Compound; Symmetry; Functional; Remark; Enthalpy of mixing ΔH_mix from the Fd-3m end members In₂Si₂O₇ and Sc₂Si₂O₇ [meV atom⁻¹]
rhombohedral InSc₃Si₄O₁₄; R-3m, #166; hybrid DFT (HSE06); doubtful: it includes the strain energy of another functional's geometry; 7.7